DFT results

Calculations on PtCo6CuAl8 (Pmmm) with LDA yield an E_f of -0.7 eV per atom.